Computed values

| Compound | Space group | Functional | Result |
|---|---|---|---|
| Zr4RuRh3 | I4/mmm | r²SCAN | avg. Bader charge (Zr) 1.56 e; avg. Bader charge (Ru) -1.54 e; avg. Bader charge (Rh) -1.57 e |
| Pb5Zr4TiO15 | P1 | r²SCAN | avg. Bader charge (Pb) 1.39 e; avg. Bader charge (Zr) 2.65 e; avg. Bader charge (Ti) 2.34 e; avg. Bader charge (O) -1.33 e |
| orthorhombic Zn5Ge | #65 | r²SCAN | avg. Bader charge (Zn) 0.08 e; avg. Bader charge (Ge) -0.42 e |
| tetragonal CrNiPt2 | #123 | r²SCAN | avg. Bader charge (Cr) 1.10 e; avg. Bader charge (Ni) 0.26 e; avg. Bader charge (Pt) -0.68 e |